rock-salt magnesium monoxide, Cu-for-Mg substitution, charge +1, spin 1, about Oh symmetry, nucleus: Mg with 6 O at 2.07 to 2.21 Å, 4.24 Å from the atom with the most spin, mean of 6 alike by DD-PBE0 on HSE06 geometries (remark: the isotropic part lacks core polarization) => ²⁵Mg isotropic hyperfine coupling constant -0.34 MHz, axial component b of the ²⁵Mg hyperfine tensor (A∥ = A_iso + 2b) -0.18 MHz